- Ce(CO3)(OH)2 (P2_1, No. 4): HSE theoretical min. direct gap 2.53 eV
- AsF6Rb (R-3m, No. 166): r²SCAN equilibrium morphology flatness 1, elongation of the equilibrium morphology 1.12
- N16WZr15 (P-6m2, No. 187), (10-10) face: the study of adsorption in HSE06+D4 (starting from r2SCAN's structures) ΔE_N* (HSE06+D4) -1.63 eV
- Ga10Se13 (R3, No. 146): HSE theoretical band gap 2.43 eV
- RaSnAs2 (I4/mcm): r2SCAN+rVV10 theoretical band gap 0.00 eV
- Ni22Y7 (Fm-3m, No. 225), (311) face: r²SCAN surface formation energy 1.98 J m-2
- AgCa2IO6 (Pnnm, No. 58), (011) face: r²SCAN surface formation energy 0.69 J m-2
- CaCo3MgNaSi3Y (P4/nmm, No. 129): r2SCAN+rVV10 modulus of rigidity 38 GPa, E 89 GPa
- O7Tl2U2 (Imma, No. 74): r²SCAN ρ 8.55 g/cm³, energy above the lowest-energy combination of other phases -43 meV per atom, cohesive energy 5.85 eV atom⁻¹
- GeOs (P2_13, No. 198): HSE theoretical band gap 0.94 eV
- InMg2N4V (I-42m, No. 121): r2SCAN+rVV10 magnetization M 0.00 Bohr magnetons per atom
- AlGa3Sb4 (P-43m, No. 215), (100) face: RPBE (remark: relaxed again to a volume 8% larger than its try's) energy of carbon adsorption with the revised Perdew–Burke–Ernzerhof (RPBE) functional 4.16 eV
- Br2Sr (P-3m1, No. 164): r2SCAN+rVV10 ΔH_f -2.36 eV atom⁻¹ [experimental value: Br2Sr (P4/n): formation enthalpy -717.6 kJ/mol (298 K)]
- AsLi2O6Sb (R3, No. 146): r2SCAN+rVV10 incompressibility 98 GPa
- NiO6Si2Sr (C2/c, No. 15): r2SCAN+U modulus of rigidity 70 GPa, E 178 GPa
- Fe9Ga (P4/m), (100) surface: r²SCAN surface formation energy 2.28 J m-2
- marcasite-type RuSb2, (110) face: r²SCAN surface formation energy 1.29 J m-2
- N9Sc7W (P312, No. 149), (2-1-12) face: r²SCAN valence band maximum below the vacuum level 4.12 eV
- O12Pb2PtSn3 (Cmmm, No. 65): r2SCAN+rVV10 ΔH_f -1.41 eV atom⁻¹
- orthorhombic PdSe2, H in an interstitial position: a hydrogen-like model (on r2SCAN+rVV10's band mass) (remark: a hydrogen-like estimate) acceptor level above the VBM 0.04 eV, energy separation between the deepest defect level and the nearest band edge 0.04 eV
- Cu2GeNi2Zn3 (Pn-3m, No. 224), (110) face, no spin: r²SCAN surface formation energy 1.25 J m-2
- r-Al2Ti, (118) face: r²SCAN vacuum work function 4.34 eV
- Ba16GdO40Sc15 (P1, No. 1): r²SCAN (remark: the magnetic order is undecided) maximum local magnetic moment 6.84 μ_B, saturation magnetization 0.07 T, min(E_non-FM) − E_FM 0.0 meV per magnetic atom
- NSi3Th (P-3m1, No. 164): r²SCAN magnetization M 0.00 Bohr magnetons per atom